First-principles data

Within DFT-PBEsol, a S-on-C substitution (site 2 of 2) in trigonal C<sub>2</sub>NNb<sub>3</sub>Ta<sub>3</sub> [P3, #143] (doped with 25% sulfur) is found to have a density of states within about 0.4 eV of the Fermi level of 0.373 states/eV per atom.
A neutral vanadium vacancy (next to 2 Ni, 8 Pt and 2 V) in orthorhombic NiPtV [Pmmm, #47] (36-atom supercell) was studied in DFT (r2SCAN), where its density of states within about 0.4 eV of the Fermi level equals 0.841 states/eV per atom.
Within r²SCAN+D3(BJ)-ATM+SOC, trigonal S<sub>4</sub>Se<sub>3</sub>TeTi<sub>4</sub> [P3m1, #156] is found to have a density of states within about 0.4 eV of the Fermi level of 0.269 states/eV per atom.
Within WC, neutral C on the N site in trigonal CHfNW [P3m1, #156] (36-atom supercell) is found to have a density of states within about 0.4 eV of the Fermi level of 0.391 states/eV per atom.
tetragonal HfN<sub>2</sub>Nb [P4/mmm, #123] was studied in DFT-PBE (remark: doubtful), where its density of states within about 0.4 eV of the Fermi level equals 0.422 states/eV per atom.
A W-on-Hf substitution in cubic Laves phase HfZn<sub>2</sub> (substituted fraction x = 1/8) was studied in DFT-PBEsol, where its density of states within about 0.4 eV of the Fermi level equals 0.845 states/eV per atom.
Within DFT (LDA), orthorhombic As<sub>4</sub>C<sub>2</sub>CaSr [Pmmm, #47] is found to have a density of states within about 0.4 eV of the Fermi level of 0.223 states/eV per atom.
Within rVV10, monoclinic ordered W<sub>0.6</sub>Mo<sub>0.4</sub>Si<sub>2</sub> [C2/m, #12] is found to have a density of states within about 0.4 eV of the Fermi level of 0.126 states/eV per atom.
tetragonal Ga<sub>2</sub>GeLi<sub>2</sub>Si [P-4m2, #115] was studied in optB86b-vdW, where its density of states within about 0.4 eV of the Fermi level equals 0.053 states/eV per atom and its energy of mixing from LiGaSi and LiGaGe in the F-43m structure equals 3.040 meV/atom.
A neutral O vacancy (next to 2 W) in orthorhombic IrO<sub>5</sub>W [Amm2, #38] (28-atom supercell) was studied in DFT (r2SCAN), where its density of states within about 0.4 eV of the Fermi level equals 0.314 states/eV per atom.
Within DFT-PBE, Cl substituting for N in WMoN2 [P63/mmc] (1 in 16) is found to have a density of states within about 0.4 eV of the Fermi level of 0.476 states/eV per atom.
Within DFT-PBEsol, Cr substituting for Fe in L10 NiFe [P4/mmm] (6.25% Cr) (remark: doubtful) is found to have a density of states within about 0.4 eV of the Fermi level of 0.829 states/eV per atom, a spin polarisation near the Fermi level of -30.22 %, a net spin moment of the cell of 44.82 μB and a largest spin moment on one atom of 2.560 μB.
Within DFT-PBEsol, orthorhombic CaGa [Cmcm, #63] is found to have a density of states within about 0.4 eV of the Fermi level of 0.503 states/eV per atom.
cubic Br<sub>3</sub>CsSc [Pm-3m, #221] was studied in SCAN, where its density of states within about 0.4 eV of the Fermi level equals 0.578 states/eV per atom.
Within DFT-PBEsol, monoclinic Al<sub>2</sub>Ga<sub>2</sub>Sr [C2/m, #12] is found to have a density of states within about 0.4 eV of the Fermi level of 0.263 states/eV per atom.
A N-on-B substitution in tetragonal iron hemiboride [I4/mcm, #140] (substituted fraction x = 1/8) was studied in DFT (r2SCAN), where its density of states within about 0.4 eV of the Fermi level equals 0.489 states/eV per atom, its spin polarisation near the Fermi level equals -35.17 %, its net spin moment of the cell equals 37.54 μB and its largest spin moment on one atom equals 2.573 μB.
Within rev-vdW-DF2, Cl substituting for C (site 5 of 5) in Al4HfZrC5 [Cm] (1 in 15) is found to have a density of states within about 0.4 eV of the Fermi level of 0.110 states/eV per atom.
Within DFT-PBE, monoclinic ordered TiSi<sub>0.875</sub>Ge<sub>0.125</sub> [C2/m, #12] is found to have a density of states within about 0.4 eV of the Fermi level of 0.591 states/eV per atom.
Within vdW-DF2, monoclinic C<sub>3</sub>N<sub>5</sub>Zr<sub>8</sub> [Cm, #8] is found to have a density of states within about 0.4 eV of the Fermi level of 0.276 states/eV per atom.
Within optB88-vdW, cubic NbO<sub>6</sub>Sr<sub>2</sub>Ti [Fm-3m, #225] is found to have a density of states within about 0.4 eV of the Fermi level of 0.203 states/eV per atom.
Within AM05, the neutral Co self-interstitial in hexagonal Al<sub>5</sub>Co<sub>2</sub> [P6<sub>3</sub>/mmc, #194] (28-atom supercell) is found to have a density of states within about 0.4 eV of the Fermi level of 0.385 states/eV per atom.
Within DFT-PBE, Al substituting for Sn (next to 2 Au and 4 Cu) in AuCu3Sn4 [P2/m] (1 in 16) is found to have a density of states within about 0.4 eV of the Fermi level of 0.357 states/eV per atom.
Within optB88-vdW, hexagonal Se<sub>2</sub>Te<sub>2</sub>VW [P-6m2, #187] is found to have a density of states within about 0.4 eV of the Fermi level of 0.325 states/eV per atom, a spin polarisation near the Fermi level of -24.90 % and a largest spin moment on one atom of 0.904 μB.
hexagonal S<sub>2</sub>Se<sub>2</sub>TaW [P-6m2, #187] was studied in PBE+D3(BJ), where its density of states within about 0.4 eV of the Fermi level equals 0.364 states/eV per atom.